DFT results

AlCu₄Ho (Cmmm), (110) slab; RPBE; adsorption energy of H by RPBE: -0.72 eV
Ga₂SiO₅ (Pnnm), ion: Cu, by: interstitial, directions: 1; r2SCAN (on a learned potential's structures, which DFT didn't relax again where its forces were small, with any size correction from that potential's own relaxations); migration barrier for interstitial Cu along the easiest path: 2.49 eV
In₃La₇O₂ (Cmmm); a learned potential, harmonic, on a structure that the potential relaxed and DFT didn't; lowest optical phonon at Γ (negative if imaginary) by a learned potential: 38 cm⁻¹; highest phonon at Γ without the LO shift by a learned potential: 367 cm⁻¹; lowest phonon among the waves that double the cell (negative if imaginary) by a learned potential: 9 cm⁻¹; most imaginary phonon (negative, or 0 if there is none) by a learned potential: 0 cm⁻¹; top of the phonon spectrum by a learned potential: 382 cm⁻¹; mean phonon frequency by a learned potential: 133 cm⁻¹
EuLu6ZrMo12O48 (P1); PBE0; formation energy: -2.55 eV/atom
Ba7Sr16CaFe16N32 (P1); r2SCAN; bulk modulus: 64 GPa
HfSnO3 (R-3); r2SCAN; magnetic moment: 0.00 μB/atom
Cr₂K₂AsS₃ (R3̄m); r2SCAN; largest atomic moment: 2.85 μB; magnetisation: 0.35 T; size of the spin polarisation at Fermi level: 99 %; lead of parallel spins over the best other order: 8 meV per magnetic atom
CsGa₄O₄H₃F₈ (Cm), gap: G0W0, wavelength: 589, thickness: 500; r2SCAN with independent particles and G0W0's gap, at long wavelengths; long-wave refractive index by independent particles: 1.45; long-wave birefringence by independent particles: 0.016
AlCdLa₃S₇ (P6₃); r2SCAN+rVV10; magnetic moment: 0.00 μB/atom
MgCaTe₂ (Fd3̄m); r2SCAN+rVV10; formation energy: -1.44 eV/atom
Cd2Cr3IrS8 (C2/m); r2SCAN; density: 5.12 g/cm³; energy above competing phases: 93 meV/atom; cohesive energy: 3.92 eV/atom
TiSi₃₁C₃₂ (P4̄3m); DD-r2SCANH; calculated band gap: 2.65 eV
Ga₂Ir₂Ge (Pbcn); r2SCAN; bulk modulus: 184 GPa
SnGe₅ (P1̄); r2SCAN+rVV10; volume: 24.4 Å³/atom
Sc₄Y₃NaSi₃Te (P4/nmm); r2SCAN (remark: the magnetic order is undecided); largest atomic moment: 0.36 μB; magnetisation: 0.04 T; size of the spin polarisation at Fermi level: 19 %; lead of parallel spins over the best other order: -1 meV per magnetic atom
ZnCd₂Li₆Si₃Se₁₂ (I4̄); HSE06; calculated band gap: 3.59 eV
Ir₂Mo (Cmcm); r2SCAN; bulk modulus: 355 GPa
CdNa₈Sb₂O₁₀ (P1̄); r2SCAN; magnetic moment: 0.00 μB/atom
Fe₂Ge (Pbcm); r2SCAN; bulk modulus: 132 GPa
In2Ti10N9 (R-3m), (0001) surface; r2SCAN; surface energy: 0.64 J/m2
InHg₂AgS₄ (I4̄2m); a fit to the RPA's screening (on r2SCAN's bands); inverse range of the screening: 1.21 Å⁻¹
Bi₃Sr₇KTe₃ (R3), (32̄1̄2) slab; r2SCAN+rVV10 (remark: may be polar); surface energy: 0.65 J/m2
AlMo3Si2(NH)2(OH)N6 (Cm); r2SCAN+D4; shear modulus: 80 GPa; Young's modulus: 207 GPa
Mg₂Si (Fm3̄m); r2SCAN; density: 2.00 g/cm³; energy above competing phases: -85 meV/atom; cohesive energy: 2.90 eV/atom [experiment: density = 1.94 g/cm³ (300 K)]